First-principles data

HSE06 predicts that In6Al2As5PSb2 (space group Imm2) (remark: doubtful: it includes the strain energy of another functional's geometry) has an energy of mixing from In3AlP3Sb and In3AlAs3Sb in the Amm2 structure of 1.148 meV/atom.